DFT results

- In3GaN4 [R-3m, #166], (11-20) surface, thickness t = 6.4 Å: r2SCAN meta-GGA average distance from each atom to its closest neighbor 2.104 Å, film thickness t from the outermost nuclear positions 4.987 Å, minimum atomic pair distance r_min 1.899 Å
- Sr2CdSb2 [Cmc21, #36], (110) surface, thickness t = 9.1 Å: HSE06 hybrid DFT average distance from each atom to its closest neighbor 2.984 Å, film thickness t from the outermost nuclear positions 8.589 Å, minimum atomic pair distance r_min 2.787 Å